Q: What does r2SCAN meta-GGA give for Nb_Si at the Si core of the vacancy-type Frank partial dislocation in hexagonal CSi (space group P6₃mc) (4H polytype, b = 1/4[0001], ξ along ⟨11-20⟩, faulted (0001) plane, lowest-energy core among those searched, 12.3 Å line length per defect)?
A: The distance from Nb to its nearest atom (in the bulk, charge +1) is 2.02 Å and the Löwdin charge of Nb (in the bulk, charge +1) is 1.23 e.